Simulation summary

α-Ge, Cr_Ge center, uncharged, 2 unpaired e⁻ by HSE (remark: from a small supercell, whose images affect the defect strongly) → distance between Cr and its 4 nearest Ge neighbours 2.48 Å, radial force constant k_r between Cr and each of its 4 nearest Ge neighbours 6.2 eV/Å²